Relaxed structures from a DFT study of the reaction TiF4* → TiF3* + F* on Si-terminated C54-TiSi2(111) precovered with 5.9 I per nm²

They can include metastable forms and reference structures, such as a clean host or a free molecule. Learned potentials proposed many of the starting structures, and made any amorphous part.

A slab (I8Si48Ti24), relaxed in rev-vdW-DF2 with the first 30 atoms held:
80
Lattice="11.8869 0 0 -3.2621 11.4608 0 0 0 25" pbc="T T F"
Si 0.07 2.651 6
Si 6.014 2.651 6
Si 2.945 6.471 6
Si 8.889 6.471 6
Si -0.123 10.292 6
Si 5.82 10.292 6
Si 3.042 1.896 6.934
Si 8.986 1.896 6.934
Si -0.026 5.716 6.934
Si 5.917 5.716 6.934
Si 2.849 9.536 6.934
Si 8.792 9.536 6.934
Ti 5.072 0.384 7.256
Ti 11.016 0.384 7.256
Ti 2.004 4.204 7.256
Ti 7.947 4.204 7.256
Ti -1.065 8.024 7.256
Ti 4.879 8.024 7.256
Ti -0.968 3.448 8.19
Ti 4.975 3.448 8.19
Ti 1.907 7.269 8.19
Ti 7.85 7.269 8.19
Ti -1.162 11.089 8.19
Ti 4.782 11.089 8.19
Si 1.062 1.936 8.512
Si 7.005 1.936 8.512
Si 3.937 5.757 8.512
Si 9.88 5.757 8.512
Si 0.868 9.577 8.512
Si 6.812 9.577 8.512
Si 3.964 1.215 9.446
Si 9.911 1.207 9.441
Si 6.853 5.032 9.441
Si 0.909 5.05 9.432
Si -2.162 8.857 9.436
Si 3.768 8.861 9.427
Si 8.861 3.449 9.726
Si 2.884 3.484 9.725
Si -0.149 7.283 9.721
Si 5.752 7.296 9.709
Si 2.732 11.104 9.726
Si 8.633 11.106 9.71
Si -0.057 2.679 10.504
Si 5.919 2.703 10.496
Si 8.805 6.537 10.493
Si -0.225 10.371 10.507
Si 2.872 6.492 10.64
Si 5.73 10.29 10.635
Ti 7.924 1.135 11.114
Ti 1.993 1.18 11.107
Ti -1.088 4.959 11.095
Ti 4.907 4.974 11.094
Ti 1.772 8.787 11.097
Ti 7.792 8.8 11.104
Ti 10.885 0.34 11.974
Ti 4.983 0.425 11.962
Ti 7.884 4.23 11.968
Ti 1.954 4.259 12.01
Ti 4.778 8.026 11.975
Ti -1.15 8.056 11.965
Si 0.805 6.49 12.146
Si 3.904 2.706 12.228
Si 9.795 2.662 12.202
Si 6.78 6.514 12.206
Si 3.654 10.293 12.154
Si -2.227 10.353 12.241
Si 6.261 2.47 12.846
Si 0.202 2.595 12.843
Si 9.135 6.268 12.835
Si 0.124 10.079 12.854
Si 2.833 6.924 13.243
Si 5.691 10.665 13.243
I 3.136 3.799 14.629
I 6.088 7.581 14.576
I -3.019 11.407 14.685
I 1.228 11.321 14.831
I 7.429 3.658 14.871
I -1.517 7.343 14.851
I 2.303 7.459 15.692
I 5.093 11.168 15.682
